åkermanite-type MnBa₂Ge₂O₇ | r2SCAN meta-GGA | shear modulus: 31 GPa | E: 83 GPa
Sr7Cu8InO16 in I-4m2 | r²SCAN+U | shear modulus: 52 GPa | E: 137 GPa
Sb3Te2Se2 in C2/m | r²SCAN+rVV10 | shear modulus: 11 GPa | E: 31 GPa
Hf₃NiSi₃ (hafnium nickel silicide) in C2/m, monoclinic | r2SCAN meta-GGA | shear modulus: 100 GPa | E: 252 GPa
Rb₄HgP₂ (rubidium mercury phosphide) in R3̄m, rhombohedral | r2SCAN meta-GGA | shear modulus: 7 GPa | E: 19 GPa
Ga₂MoO₆ (gallium molybdenum oxide) in Pbcn, orthorhombic | r²SCAN+rVV10 | shear modulus: 66 GPa | E: 180 GPa
FeAl8Si7O28 in P1 | r2SCAN meta-GGA | shear modulus: 79 GPa | E: 198 GPa
ordered Ga₀.₅Al₀.₅N in Pna2₁, orthorhombic | r²SCAN+rVV10 | shear modulus: 122 GPa | E: 306 GPa
Zr₂V₃Ru intermetallic in P6₃/mmc, hexagonal | r2SCAN meta-GGA | shear modulus: 47 GPa | E: 129 GPa
Cu2In2TeS3 in C2 | r²SCAN+rVV10 | shear modulus: 25 GPa | E: 67 GPa
ordered Mg₁.₅Hg₀.₅Rh in P4/mmm, tetragonal | r2SCAN meta-GGA | shear modulus: 50 GPa | E: 129 GPa
Ta₂BS in P6₃/mmc, hexagonal | r²SCAN+rVV10 | shear modulus: 133 GPa | E: 329 GPa
Ho₃HfRh₄ intermetallic in P4/mmm, tetragonal | r2SCAN meta-GGA | shear modulus: 37 GPa | E: 101 GPa
Hg₂CuBS₄ in Pmn2₁, orthorhombic | r2SCAN meta-GGA | shear modulus: 29 GPa | E: 76 GPa
HfGe (hafnium germanide) in Pnma, orthorhombic | DFT (PBEsol) | shear modulus: 75 GPa | E: 191 GPa
GaKGeSe₄ in Pnnm, orthorhombic | r²SCAN+rVV10 | shear modulus: 12 GPa | E: 30 GPa
RhTaO₄ (rhodium tantalum oxide) in I4₁md, tetragonal | r2SCAN meta-GGA | shear modulus: 94 GPa | E: 250 GPa
Y₁₁NbF₃₆ (yttrium niobium fluoride) in P1, triclinic | r2SCAN meta-GGA | shear modulus: 53 GPa | E: 140 GPa
MgZn2Te3 in Cc | r2SCAN meta-GGA | shear modulus: 20 GPa | E: 52 GPa
Hf₁₅NbO₃₂ (hafnium niobium oxide) in P1, triclinic | r2SCAN meta-GGA | shear modulus: 102 GPa | E: 263 GPa
Fe₅Zn₃ intermetallic in Cmmm, orthorhombic | r2SCAN meta-GGA | shear modulus: 60 GPa | E: 157 GPa
Sm₃Pt₈Ge₃ (samarium platinum germanide) in C2/m, monoclinic | r2SCAN meta-GGA | shear modulus: 44 GPa | E: 121 GPa
NaSr₅Tl₆ intermetallic in Immm, orthorhombic | r2SCAN meta-GGA | shear modulus: 17 GPa | E: 43 GPa
Nb3SbTe3 in P63/m | r²SCAN+rVV10 | shear modulus: 41 GPa | E: 104 GPa